## cadmium metagermanate (CdGeO3) (space group R-3c)
rSCAN results
hole effective mass (harmonic mean over directions): 1.941 m_0